Calculated properties

Fe2HfYCGe2 (Cm, No. 8) by r²SCAN => density 8.571 g/cm³, mean distance to the nearest neighbour 2.128 Å, lattice constant a 10.40 Å, lattice constant b 3.811 Å, lattice constant c 6.613 Å, β of the conventional cell 127.5 °